First-principles data

[r2SCAN+rVV10] clean monoclinic HfO2(-111) slab, Cl atom (bonded to Si; Cl-Si 2.11 Å) of intact adsorbed SiCl4, surface coverage 0.76 nm⁻² (remark: at best metastable, as a reacted form is lower): height h above the top non-H atom of the adsorbate-free slab = 2.0 Å
[RPBE-D3//r2SCAN+rVV10] Hf(NMe2)4 adsorbed on AlN(0001), with NH2 on three in four of the top Al atoms and NH3 on the rest, non-dissociative adsorption, θ = 1.00 nm⁻² (remark: not checked against measurements; the slab has an unscreened polarization field): energy of adsorption, negative when adsorption is favorable = -0.77 eV
[RPBE] Si vacancy on the Hf/Si-terminated (211) surface of CuAl2-type Hf2Si, lowest-energy termination, no surface reconstruction (remark: the same calculation in r2SCAN missed its lab check on pure metals' adatoms; this ideal face wouldn't be stable in equilibrium): migration barrier parallel to [-111] = 2.15 eV, activation energy Q for [-111] diffusion, formation plus migration, at exact stoichiometry and 300 °C = 3.09 eV
[r2SCAN on HSE06 geometries] cubic GaAs, antisite As on the Ga sublattice (AsGa), charge +1, spin 1/2, about Td symmetry, nucleus: As with 4 As at 2.53 to 2.54 Å, part of the defect, 2.53 Å from the atom with the most spin: quadrupole coupling constant e²qQ/h of ⁷⁵As = 0.00 MHz, atomic spin population (Voronoi partitioning) = 0.046 electrons
[r2SCAN+rVV10] OH/H-terminated GaN(10-10) (one OH per surface Ga, one H per surface N), etch step *Ga + *NH2 + HF(g) → *Ga-F + NH3(g) (HF turning NH2 into NH3; once the site has reacted with 1 HF), simulation box with 0.99 nm² in-plane area (remark: the saddle covers only a later part of the step): change in outward dipole moment per cell from the initial surface to the transition state = 0.07 e Å
[r2SCAN-D4//ωB97X-D3(BJ)] gas-phase dissociative electron attachment e⁻ + Ta(NtBu)(NMe2) → Ta(NtBu)⁻ + NMe2 (remark: not checked against measurements): 0 K thermochemical threshold energy = 3.12 eV
[DFT-LDA] (Ca, Ti)-codoped w-AlN with Ca on 8.33% and Ti on 8.33% of cation sites, relaxed lattice parameters and positions (zero stress), one Al40Ca4Ti4N48 SQS, no configurational averaging (remark: the same calculation in r2SCAN+rVV10 missed its lab check): high-frequency dielectric constant perpendicular to the c axis = 5.08, high-frequency dielectric constant parallel to the c axis = 5.40
[r2SCAN-D4/SMD//B3LYP-D4] Si–O bond scission in Si(CH3)3–OSiH3 (low-k SiCOH cluster model) by HF together with H3O⁺ in water, 1 M pre-complexed etchant, +3 explicit H2O, direct reaction, no adduct formed (remark: this method missed its lab check): relative Gibbs energy of the pre-reactive complex (25 °C, separated reactants as zero) = 23.9 kJ mol⁻¹, relative Gibbs energy of the TS at 25 °C (Si-F formation, Si-O cleavage and 3 H transfers, separated reactants = 0) = 85.5 kJ mol⁻¹, relative Gibbs energy of the post-reaction complex (25 °C, separated reactants as zero) = 12.8 kJ mol⁻¹
[B2GP-PLYP-D3(BJ)//ωB97X-D3(BJ)] gas-phase dissociative electron attachment e⁻ + BMe(OiPr) → B(OiPr) + CH3⁻ (remark: not checked against measurements): 0 K thermochemical threshold energy = 2.43 eV
[rev-vdW-DF2//r2SCAN+rVV10] OH-covered bixbyite-type In2O3(111) with 3.4 nm⁻² bridge-bonded OH, after one-for-one Cl-for-OH exchange of 1.1 OH nm⁻², reaction OH(surface) + HCl(g) → Cl(surface) + H2O(g), periodic surface cell, 1.78 nm² in area (remark: not checked against measurements): average reaction energy from zero to this coverage = -0.94 eV, coverage-averaged reaction energy, 0.6 nm⁻² → this coverage = -0.93 eV
[r2SCAN+rVV10] wurtzite Al0.083Ga0.917N, 180° domain wall, (10-10) wall plane, IDB*-type inversion domain wall (zigzag), one random occupation of a 216-site cell: unit-cell parameter a in the single-domain state = 3.170 Å, single-domain lattice constant c = 5.160 Å
[PBE0-D3(BJ) on r2SCAN+rVV10 geometries] amorphous SiOCN network in which 11% of the atoms are hydrogen (simulation cell Si40O40N18C10H14), reaction Si-N + H2 → Si-H + H-N of one molecule with one Si-N bond, a single 1.71 Å bond taken as typical, Si under attack has 1 Si–O and 3 Si–N bonds, leaving N bridges 3 Si with angles of 117° and 135° to the attacked bond (remark: not checked against measurements; the glass is a bond-switching model): E(pre-reaction complex) − E(empty glass) − E(free molecule) = 1.39 eV
[PBEsol ΔSCF on HSE06 geometries] amorphous HfO2 on amorphous In3GaZn2O8, Zn atom (bonded to 3 O at 1.98 to 2.13 Å and 1 Ga at 2.48 Å; 3.0 Å from the defect's centre; 1.3 Å into the amorphous In3GaZn2O8 from the interface) at an O vacancy with added H (charge +1; 0.4 Å into the amorphous HfO2 from the interface) in a stack (remark: atoms' shifts narrowly missed their lab check; one small model of the interface; atoms move off their sites; the passivant doesn't stay bonded at the defect): zinc 2p binding energy minus its average over the interior of the amorphous In3GaZn2O8 lacking the defect = 0.19 eV, Zn 2p initial-state shift with respect to the average binding energy in the interior of the amorphous In3GaZn2O8 without the defect = 0.70 eV, Zn 2p CLS, screening part (ref. mean line inside defect-free a-In3GaZn2O8) = -0.51 eV
[RPBE//rev-vdW-DF2] loss of one I atom from adsorbed SiCl3I to the surface, forming SiCl3* and I*, on Si-terminated CoSi2(111) (remark: the reactant is unbound in this method, so this means little): forward barrier Ea,fwd, referenced to the adsorbed reactant = 0.75 eV
[r2SCAN+rVV10] MFM capacitor at V = 0 (film: Pca21 Hf0.5Zr0.5O2 (001), both electrodes: MoN (0001) with N termination), tFE = 8 cation layers, ordered alloy, MoN (NiAs type) strained to match the FE, single domain, abrupt electrode/FE interfaces, P = 0 for cubic fluorite (remark: not checked against measurements; the electrode is strained by up to 8.1%; an electrode reconstructed): polarisation perpendicular to the film for its central atomic structure at E = 0, relative to Fm-3m fluorite = 59.3 μC/cm2, D (mid-film) = 60.2 μC/cm2, out-of-plane strain εzz in the middle of the film (vs. bulk at the same in-plane lattice constants) = -0.4 %
[r2SCAN+rVV10] TiO2(110) (rutile, initially clean) + 7.8 HCl(ads) per nm², periodic surface cell, 1.15 nm² in area (remark: a rebuilt layer, which a real surface needn't reach; sensitive to the slab's thickness): mean atoms-in-molecules (AIM) charge by Bader partitioning for added H with O coordination number 1 = 0.64 e, average H–O bond length of added H bonded to 1 O = 0.994 Å
[ωB97M-V/C-PCM//B3LYP-D4] H3O⁺-promoted hydrolysis of the Si–N bond of the Si3N4 model cluster Si(NH2)3-NHSiH3 in water, microsolvated by 3 extra waters, 1 mol/L etchant, associative route (remark: this method missed its lab check; in ωB97M-V/SMD it lies below a neighboring minimum, so is no barrier from that side): ΔG‡ of TS5 measured from the separated reactants (H-transfer step, 25 °C) = -54.6 kJ mol⁻¹
[B2GP-PLYP-D3(BJ)//ωB97X-D3(BJ)] the gas-phase dissociative electron attachment e⁻ + SiMe3(nPr) → SiMe3⁻ + nPr (remark: not checked against measurements): 0 K thermochemical threshold energy = 2.94 eV
[transition-state theory on r2SCAN+rVV10] Si(001)-(2×1)-Cl surface, reaction SiCl2(g) + Cl* → SiCl3* (insertion in a surface bond) at a surface Ge atom next to Ge, slab model with a 2.36 nm² lateral cell (remark: not checked against measurements): log₁₀ of the rate of crossing the barrier from the gas, per free site, in s⁻¹, at p = 1 Torr and T = 400 °C = 1.6, log₁₀ of the rate of crossing the barrier from the gas, per free site, in s⁻¹, at p = 1 Torr and T = 600 °C = 1.6, log₁₀ of the rate of crossing the barrier from the gas, per free site, in s⁻¹, at p = 1 Torr and T = 800 °C = 1.6, log₁₀ of the rate of crossing the barrier from the gas, per free site, in s⁻¹, at p = 1 Torr and T = 1000 °C = 1.6, log10 of the surface reaction rate constant in s⁻¹, starting from the adsorbed state, at 400 °C = 10.3, log10 of the surface reaction rate constant in s⁻¹, starting from the adsorbed state, at 600 °C = 10.7
[r2SCAN+rVV10] an antiparallel bilayer of ZrSe2 in AbC AcB stacking, under a vertical pressure of 2 GPa, sites lettered from the bottom, anions in capitals (remark: not checked against measurements): vertical distance between the nearest atomic planes of adjacent layers = 2.921 Å, electrostatic potential difference (vacuum above minus vacuum below) = 78.4 mV, interlayer shear phonon frequency with the layers treated as rigid = 18.4 1/cm, rigid-layer breathing mode frequency = 43.7 1/cm, average electrostatic potential at the top-layer atoms relative to the bottom-layer atoms = 63.6 mV, Δne transferred from the lower to the upper layer = -1.90 ×10¹² cm⁻²
[r2SCAN meta-GGA] Sc-site S at the [001] symmetric tilt Σ5 (210) boundary in the L1₂ intermetallic Al3Sc, lowest-energy site, one solute atom per 1.12 nm²: r_min(S–Al) measured from the solute = 2.53 Å, r_min(S–Sc) measured from the solute = 2.77 Å, S solute charge from Bader analysis = -1.80 e, Voronoi polyhedral volume of the S solute atom = 17.2 Å3
[transition-state theory on optB88-vdW//r2SCAN+rVV10] Cu(111) (clean surface), MoOCl4 adsorbed, 0.88 nm² of surface per supercell (remark: not checked against measurements): activation energy of non-dissociative desorption at 250 °C (Arrhenius) = 2.15 eV, common logarithm of k_des in s⁻¹ for the molecularly adsorbed species leaving intact at 150 °C = -8.6, common logarithm of k_des in s⁻¹ for the molecularly adsorbed species leaving intact at 250 °C = -3.7, common logarithm of k_des in s⁻¹ for the molecularly adsorbed species leaving intact at 350 °C = -0.4, common logarithm of k_des in s⁻¹ for the molecularly adsorbed species leaving intact at 450 °C = 2.0
[HSE06 on r2SCAN geometries] a-InGaZnO4 (cooling rate 270 K/ps), O atom (bonded to 1 In, 1 Ga and 2 Zn; 2.84 Å from the defect) at an O vacancy holding two H (charge 0; as two H on metals; the missing O was bonded to 1 In, 1 Ga and 2 Zn; nearest metals Ga at 1.9 Å, Zn at 2.1 Å, Zn at 3.1 Å, In at 3.3 Å and In at 3.4 Å) (remark: such values missed their lab check; a learned potential made the glass; includes a lasting rearrangement of the glass): C_Q(¹⁷O) = 3.03 MHz
[r2SCAN-D4/SMD//B3LYP-D4] the aqueous cleavage of the Si-C bond of Si(NH2)3-CH2SiH3 (a cluster model of SiCN) by OH⁻, 3 further explicit waters, etchant at 1 mol/L, associative path (remark: this method missed its lab check): relative Gibbs energy of the pre-reactive complex (25 °C, separated reactants as zero) = 22.2 kJ mol⁻¹, ΔG_TS1 relative to the sum of the isolated reactants (Si–O bond making, T = 25 °C) = 64.0 kJ mol⁻¹, free energy ΔG of the reaction intermediate referenced to infinitely separated reactants (adduct, 25 °C) = 42.7 kJ mol⁻¹, relative free energy of TS2 at 25 °C (Si-C cleavage and H transfer, separated reactants taken as zero) = 98.6 kJ mol⁻¹, relative Gibbs energy of the post-reaction complex (25 °C, separated reactants as zero) = -83.4 kJ mol⁻¹
[DLPNO-CCSD(T)/CBS//B3LYP-D4 plus ωB97M-V/SMD solvation with no outer waters and a literature proton hydration energy] aqueous-phase deprotonation step [Sb(C4H4O6)(OH)(H2O)] → [Sb(C4H3O6)(OH)]⁻ + H2O + H⁺, ligand, in any protonation state: L-tartrate (remark: the same calculation in ωB97M-V/SMD missed its lab check; the method's mean absolute error on like measurements is 4.4 log units): acid ionization constant (pK_a) at 25 °C = 3.2
[CCSD(T)//ωB97X-D3(BJ)] gas-phase EI fragmentation TaH2Cl2 + e⁻ → [TaH2Cl]⁺ + Cl + 2e⁻ (remark: not checked against measurements): 0 K thermochemical threshold energy = 12.78 eV
[r2SCAN meta-GGA] intrinsic (111) stacking fault in compositionally disordered zinc-blende In0.5Ga0.5P, no segregation (remark: this method missed its lab check): excess energy of the fault per unit area = 27.3 mJ/m²
[transition-state theory on rev-vdW-DF2//r2SCAN+rVV10] Mo(110) (clean surface), MoOF4 adsorbed on a full inhibitor layer of acetylacetone (enol) (bound by Hacac → C5H7O2* + ½ H2; 3.3 per nm²), cell footprint 1.54 nm², gas pressure set to 10 Pa (remark: not checked against measurements; each molecule is taken to wait as the bound ion; the adsorbed precursor is ionized, so this holds only at about one per cell; with estimated vibrations): log10 of the equilibrium fractional coverage by the intact molecule at 400 °C, ignoring reactions = -4.7
[r2SCAN+rVV10] (0001) surface of β-Si3N4 covered by 6.0 NH2 and 6.0 NH per nm², reaction N-AlMe2* + NH3 → N-AlMe(NH2)* + CH4 (co-reactant's ligand exchange; following N-H* + AlMe3 → N-AlMe2* + CH4; the grafted Al is bonded to one N and two NH2 of the surface), slab model with a 1.50 nm² lateral cell: d_Al-N (new bond, final state) = 1.86 Å
[CCSD(T)//ωB97X-D3(BJ)] gas-phase dissociative electron attachment e⁻ + InH2(tBu) → InH(tBu) + H⁻ (remark: not checked against measurements): 0 K thermochemical threshold energy = 2.23 eV
[r2SCAN meta-GGA] amorphous oxide with a metal composition of In:Ga:Zn = 5:1:6, In atom (bonded to 4 O; to 5 O without the defect; 2.49 Å from the defect) at an O vacancy holding one H (charge +1; as H on metal; the missing O was bonded to 1 In, 1 Ga and 1 Zn; nearest metals Ga at 1.8 Å, Zn at 2.0 Å, In at 2.5 Å, Zn at 3.3 Å and In at 3.8 Å) (remark: not checked against measurements; a learned potential made the glass; without the cell's charged background, about 0.2 eV higher per unit of positive charge; with the core hole its sign may differ): initial-state indium 1s core-electron binding energy minus its mean value in the film without defects = -0.12 eV, In 1s binding energy shift without final-state effects, relative to the same atom in the absence of the defect = 0.15 eV
[r2SCAN+rVV10] otherwise H-covered Ge(001)-2×1, reaction SnH4(g) → SnH3* + H* (dissociative adsorption) at the two atoms of one dimer (bare Ge and bare Ge), 2.56 nm² cell: ΔZPE‡ (transition state minus adsorbed state) = -0.02 eV, zero-point vibrational contribution to the energy of the activated complex, relative to the separated reactants = 0.01 eV, zero-point energy correction to the adsorption energy before reaction = 0.04 eV, ZPE contribution to the overall reaction energy, from the separated reactants to the product = 0.06 eV